Calculated properties

Formula	Symmetry	Case	Method	Remark	Result
amorphous As2Se3	-	reaction As-As + HF → As-F + H-As of one molecule with one As-As bond, at one 2.57 Å bond picked for a low product, with the attacked As bonded to 2 Se and 1 As, and the leaving As to 2 Se and 1 As at angles of 97° and 98° to the bond	transition-state theory on r2SCAN+rVV10	not checked against measurements; a learned potential made the glass; other bonds change too; a higher saddle may lie on the way; no tunnelling or back reaction	log10 prefactor (s⁻¹, incl. ZPE term, 900 °C) 12.7
amorphous indium-gallium oxide (1:1 In:Ga)	-	Ga atom (bonded to 5 O; 3.48 Å from the defect) at an O vacancy with one H 3.0 Å away (charge +1; as H on metal; the missing O was bonded to 2 In and 2 Ga; the metals nearest to the vacant site are In at 2.2 Å, Ga at 2.4 Å, Ga at 2.4 Å, In at 2.8 Å and Ga at 3.4 Å)	LAK on r2SCAN geometries	such values missed their lab check; a learned potential made the glass	⁷¹Ga quadrupole coupling constant (C_Q) 28.3 MHz
Ge-Si bond oxidation by H₂O₂ + F⁻ (aqueous, SiGe cluster model GeH₃-SiH₃)	-	3 further explicit waters, etchant at 1 mol/L, its parts already together, multistep oxidation	r2SCAN-D4/SMD//B3LYP-D4	this method missed its lab check; ωB97M-V's barriers for Ge and SiGe are far above those from measured etch rates	Δ‡G at 25 °C (greatest increase from the reactants or any preceding local minimum) 65.3 kJ mol⁻¹; log10(k_Eyring/s⁻¹) per bond at 25 °C with 1 mol/L pre-associated etchant 1.3
amorphous indium-zinc oxide (1:3 In:Zn)	-	Zn atom (neighbours O at 1.84, 1.86 and 1.95 Å; nearest metal Zn at 2.91 Å; 2.44 Å from the defect) at interstitial H (charge +1; as a hydroxyl; nearest metals Zn at 2.3 Å, Zn at 2.4 Å, In at 2.6 Å, In at 2.8 Å and In at 2.9 Å)	HSE06 on r2SCAN geometries	such values missed their lab check; a learned potential made the glass	⁶⁷Zn NQCC (C_Q) 57.2 MHz; quadrupolar asymmetry 0.41
restructured a-Si₃N₄ with NH₂ and NH	-	one impact of a neutral 50 eV Ar atom, incident at 55° from the normal, on a line that passes 1.34 Å from H 2.4 Å below the top and 1.36 Å from N 3.0 Å below the top, slab at 0 K, at the moment of the greatest force on the projectile	r2SCAN molecular dynamics	one trajectory, not a mean; a learned potential made the glass	force on the incident particle 35.1 eV/Å; projectile–Si nearest-neighbor distance 1.62 Å; projectile depth below the topmost host atom (negative if above) 1.95 Å; kinetic energy of the projectile 20.09 eV
free-standing La₂O₃ (0001) thin film of 6 cation layers (hexagonal, P-3m1)	-	indexed on a 3.9 × 3.9 × 6.1 Å cell, 2×2 cell, bare, doped with 2 Sr for La and 1 O vacancy per 53 Å² cell, dopants in the second cation layer	one-shot HSE06 on r2SCAN+rVV10 orbitals and geometries	the same calculation in r2SCAN+rVV10 missed its lab check	energy of segregation from the centre of the film (negative if favourable) -0.003 eV per Sr
amorphous In-Ga-Zn oxide (In:Ga:Zn = 3:1:1)	-	O atom (bonded to 3 In and 1 Ga; 3.15 Å from the defect) at interstitial H (charge -1; as H on metal; nearest metals In at 1.7 Å, Ga at 2.4 Å, Ga at 2.9 Å, In at 2.9 Å and In at 3.2 Å)	r2SCAN meta-GGA	such values missed their lab check; a learned potential made the glass; usually not the lowest form at this charge; the sign means little, as η is near 1	¹⁷O quadrupolar coupling constant C_Q -1.74 MHz; quadrupolar asymmetry 0.97
zinc-blende gallium arsenide	-	Pt interstitial (Ptᵢ), charge +1, spin 1/2, about C1 symmetry, nucleus: As with 4 Ga at 2.46 to 2.54 Å and 1 Pt at 2.62 Å, 4.28 Å from the atom with the most spin	HSE06 hybrid DFT	the isotropic part lacks core polarization; in a test radical the isotropic part was over 25% off the all-electron value	isotropic hyperfine coupling to arsenic-75 0.06 MHz; b(⁷⁵As) (anisotropic hf term, A∥ = a + 2b) 17.6 MHz
amorphous indium-zinc oxide (2:1 In:Zn)	-	O atom (bonded to 3 In and 1 Zn at 2.07 to 2.14 Å), defect-free, quenched sample 6	r2SCAN with semicore states	such values missed their lab check; a learned potential made the glass	¹⁷O quadrupolar coupling constant C_Q 3.21 MHz
Ru(0001) with 1 ML of H in fcc sites	-	Mo atom (in C12H31MoN4, which has no bond to the surface; bonded to 4 N) of reacted Mo(NtBu)2(NMe2)2 (turned into C12H31MoN4 (with H from the slab, with no bond to the surface)), coverage 0.63 per nm²	r2SCAN on r2SCAN+rVV10 geometries	other products may be lower; a charge-transfer final state, so the main line may lie higher	Bader charge on Mo in the core-hole state, including the charge of the hole 1.74 e; core-hole-induced increase in the adsorbate's Bader electron count (overestimates CT) 0.94
gaseous HfI3	-	10 Pa in 100 Pa of N2	unimolecular rate theory on PBE0-D3(BJ)	the same calculation in ωB97M-V missed its lab check on main-group rates	log10 of an upper bound on the summed rates of all one-step unimolecular decomposition channels in s⁻¹ at 100 °C -35.4; log10 of an upper bound on the summed rates of all one-step unimolecular decomposition channels in s⁻¹ at 200 °C -25.3; log10 of an upper bound on the summed rates of all one-step unimolecular decomposition channels in s⁻¹ at 300 °C -18.8; log10 of an upper bound on the summed rates of all one-step unimolecular decomposition channels in s⁻¹ at 400 °C -14.2
amorphous indium-gallium oxide (1:5 In:Ga)	-	Ga atom (with a share of the trapped electrons; neighbours O at 1.88, 1.91 and 1.93 Å; nearest metal In at 2.66 Å; 1.38 Å from the defect) at an O vacancy (charge 0; the missing O was bonded to 1 In and 2 Ga; nearest metals Ga at 1.4 Å, In at 2.0 Å, Ga at 2.7 Å, Ga at 2.9 Å and Ga at 3.3 Å)	r2SCAN meta-GGA	such values missed their lab check; a learned potential made the glass	⁷¹Ga quadrupole coupling constant (C_Q) -16.8 MHz; quadrupolar asymmetry 0.56
amorphous HfSiO₄ with one added Mn atom	-	charge +1, Fermi level at mid-gap, mean over cells' lowest sites	DD-PBE0 on r2SCAN geometries	not checked against measurements; a learned potential made the glass; charge or spin leaves the guest in some cells	E_sol vs. isolated Mn atom -2.68 eV
homogeneous gas-phase protolytic reaction between RuOF₄ and CH₃OH producing RuO(CH₃O)F₃ and HF	-	-	ωB97M-V//ωB97X-D3(BJ)	this method missed its lab check on activation energies	H(TS) − H(separated reactants) at 298 K on the singlet (S = 0) surface -9.7 kJ mol⁻¹
gaseous (CF3)2CHOH	-	name: hexafluoroisopropanol	G0W0@ωB97X-D3(BJ)//ωB97X-D3(BJ)	not checked against measurements	binding energy of occupied level 12 counted down from the HOMO, degenerate levels counted once 20.2 eV; binding energy of occupied level 13 counted down from the HOMO, degenerate levels counted once 20.4 eV; binding energy of occupied level 14 counted down from the HOMO, degenerate levels counted once 20.9 eV; binding energy of occupied level 15 counted down from the HOMO, degenerate levels counted once 21.2 eV; binding energy of occupied level 16 counted down from the HOMO, degenerate levels counted once 23.1 eV; binding energy of occupied level 17 counted down from the HOMO, degenerate levels counted once 24.4 eV
tetragonal (P42/nmc) ZrO2 with Ho on 6.25% of the cation sites and compensating vacancies on 1.56% of the O sites	-	stress-free, one quasi-random Zr30Ho2O63 cell	r2SCAN meta-GGA	not checked against measurements	direction-averaged optical permittivity 5.02
a-InGaZnO (In:Ga:Zn = 4:1:1)	-	Ga atom (neighbours O at 1.82, 1.83, 1.85 and 1.88 Å; nearest metal In at 3.04 Å), defect-free, quenched sample 7	r2SCAN ΔSCF	not checked against measurements; a learned potential made the glass	XPS chemical shift ΔEb of the Ga 2p level relative to its mean in the defect-free film -0.36 eV
H-decorated N vacancy near the interface of Al₀.₂₅Ga₀.₇₅N grown pseudomorphically on GaN(0001)	-	1.6 Å into the Al0.25Ga0.75N from interface 2, the N face, (000-1), of GaN against Al0.25Ga0.75N	r2SCAN meta-GGA	one site in one model; the passivant doesn't stay bonded at the defect; not checked against measurements	binding energy of H relative to a free H atom (positive if bound), charge state +2 before and after binding 3.46 eV; H binding energy Eb (free-atom reference, EF at the GaN VBM, positive = bound) 3.33 eV; H binding energy relative to the gas-phase atom (positive when bound, EF midway between the VBM and CBM of GaN) 2.15 eV
wurtzite gallium nitride	-	Rh replacing Ga (Rh_Ga), charge +1, spin 1/2, about C1 symmetry	PBEsol on HSE06 geometries	-	total gallium spin population 0.06 electrons; total nitrogen spin population 0.43 electrons; total rhodium spin population 0.51 electrons
alpha-alumina	-	Ir interstitial (Irᵢ), charge 0, spin 1/2, about C1 symmetry, nucleus: Al with 4 O at 1.76 to 2.01 Å and 1 Ir at 2.18 Å, 2.18 Å from the atom with the most spin	HSE06 hybrid DFT	this charge is never the stable one; the isotropic part lacks core polarization	isotropic ²⁷Al HFCC -56.4 MHz; ²⁷Al anisotropic hyperfine constant b (A∥ = a + 2b) -0.81 MHz
an O vacancy near the interface of orthorhombic HfO2(100) on amorphous SiO2	-	5.0 Å into the amorphous SiO2 from interface 1, total charge 0, reaction: Si-Si + a free H atom → Si• + H-Si, or a bridge of H	LC-ωPBE	one path at one site in one model; an end point may not be fully relaxed; may include a change elsewhere in the stack; more than one step, with one saddle converged; not checked against measurements	transition-state energy relative to the neutral site plus a free H atom 0.11 eV
free-standing α-PbO₂-type (Pbcn) SnO₂(100) slab with 2 cation layers	-	indexed on a 4.7 × 5.7 × 5.2 Å cell, bare	HSE06 on r2SCAN+rVV10 geometries	not checked against measurements; the k-mesh can miss a band edge	VBM depth below the mean vacuum level of the two faces 9.04 eV; EA (average of both surfaces) 6.13 eV; calculated band gap (counting any surface states) 2.91 eV
the gas-phase dissociative electron attachment e⁻ + NbF4(OiPr) → NbF4 + OiPr⁻	-	-	B2GP-PLYP-D3(BJ)//ωB97X-D3(BJ)	not checked against measurements	0 K thermochemical threshold energy 2.44 eV
aqueous cleavage of the Si-N bond of Si(SiH3)2(NH2)-NHSiH3 (a cluster model of silicon-rich nitride) by water	-	3 further explicit waters, in pure water, associative path	LC-ωPBE-D3(BJ)/SMD//B3LYP-D4	this method missed its lab check	Gibbs free energy of association of the separated reactants into the reactant complex at 25 °C 14.5 kJ mol⁻¹; free energy of TS1 (Si–O formation with H transfer) relative to the isolated reactants at 25 °C 72.5 kJ mol⁻¹; free energy of intermediate 1 (adduct) at 25 °C with respect to the separated reactants 5.3 kJ mol⁻¹; G(TS2, 2 H transfers) − G(separated reactants) at 25 °C 70.7 kJ mol⁻¹; ΔG of the second intermediate vs. separated reactants (adduct, 25 °C) 34.9 kJ mol⁻¹; ΔG(TS3, Si–N cleavage + H transfer) vs. separated reactants at 25 °C 53.2 kJ mol⁻¹
amorphous SiO₂ with 4.1×10¹⁴ OH/cm²	-	reaction O-H* + O-Mn(iPr-amd)* → (O)2Mn* + HiPr-amd (later ligand exchange; following O-H* + Mn(iPr-amd)2 → O-Mn(iPr-amd)* + HiPr-amd; the grafted Mn is bonded to one O and one OH of the surface; iPr-amd = N,N'-diisopropylacetamidinato), 1.45 nm² cell	r2SCAN+rVV10	one patch of a glass that a learned potential made	Bader charge of the reacting O atom at the transition state -1.52 e; Bader charge of the reacting H atom at the transition state 0.61 e; Bader charge of the reacting Mn atom at the transition state 1.44 e
hexagonal La2O3	P-3m1	Bi on La's site, net spin 1 μB at charge +1 and 0 μB at charge 0	HISS	one charge is never the lowest (negative U); such values missed their lab check	ΔE_rel at q = +1, initial geometry q = 0 0.94 eV; Huang-Rhys parameter for charge state +1, from the relaxed geometry of charge state 0 25; effective vibrational quantum ħΩ at charge +1 along the generalized coordinate Q between charge states +1 and 0 31 meV; ΔE_rel at q = 0, initial geometry q = +1 1.10 eV; Huang-Rhys parameter for charge state 0, from the relaxed geometry of charge state +1 30; effective vibrational quantum ħΩ at charge 0 along the generalized coordinate Q between charge states +1 and 0 31 meV
dangling bond of Si3≡Si• type near the Si(001)/HfSiO₄ interface	-	0.6 Å into the Si from interface 1, the upper (001) face of Si against HfSiO4, total charge 0, reaction: Si-H + H′2 → Si-H′ + HH′	HSE06 hybrid DFT	one path at one site in one model; this method missed its lab check	forward activation energy 1.57 eV; reverse barrier 1.57 eV; energy change of the reaction (products minus reactants) 0.00 eV
clean Ti(0001)	-	F atom (in C5HF4O2; bonded to C; one of 4 alike) of reacted hexafluoroacetylacetone (enol) (split into C5HF4O2 (on Ti), 2 × F (on Ti) and H (on Ti)), coverage 0.84 per nm²	RPBE ΔSCF on r2SCAN+rVV10 geometries	its lab check passed, but had no case like this; other products may be lower	F 1s BE (vs. EF, one-point calibration to experiment) 687.88 eV
(10-10) surface of AlN with one NH₂ group bonded to each outermost aluminum and one hydrogen atom to each outermost nitrogen	-	band of the antisymmetric N-H stretch of NH2 bonded to Al and Hf (one mode per cell) at the reacting site before the step N-H* + N-Hf(NH2)3* → (N)2Hf(NH2)2* + NH3 (earlier: HfCl4 binds at N-H and loses Cl as HCl, then NH3 replaces the grafted group's Cl with NH2, releasing HCl (three times)), 0.9 nm² cell	DFT (PBEsol)	not checked against measurements; another conformer than in r2SCAN+rVV10	per-cell infrared absorption intensity for light polarized normal to the surface 0.4 km/mol
Co(tmeda)(C2H4)Cl adsorbed on Co(0001)	-	tmeda: tetramethylethylenediamine	rev-vdW-DF2	this method missed its lab check; a bond is so stretched that an adsorbate may be little more than its pieces; some starts fell apart, so it may be short-lived	formation energy relative to Co(s), CH₄(g), NH₃(g), HCl(g) and H₂(g) 5.27 eV
reaction 3 MoO2Cl2(g) + 2 (CH3)2NNH2(g) → Mo(s) + 2 MoOCl3(g) + 4 CO(g) + 8 H2(g) + 2 N2(g)	-	-	r2SCAN+rVV10//rev-vdW-DF2	this method missed its lab check, putting depositions too far uphill	E_elec(products) − E_elec(reactants) 8.77 eV; reaction free energy ΔG(T = 200 °C, pi = 1 bar for each gas) -0.44 eV; reaction free energy ΔG(T = 300 °C, pi = 1 bar for each gas) -1.96 eV; reaction free energy ΔG(T = 400 °C, pi = 1 bar for each gas) -3.51 eV
gas-phase dissociation Cu(Me-amd)2⁺ → Cu(Me-amd)⁺ + Me-amd	-	Me-amd: N,N'-dimethylacetamidinato	ωB97M-V//ωB97X-D3(BJ)	not checked against measurements; a ground state's spin is unsure	energy of dissociation at 0 K 2.77 eV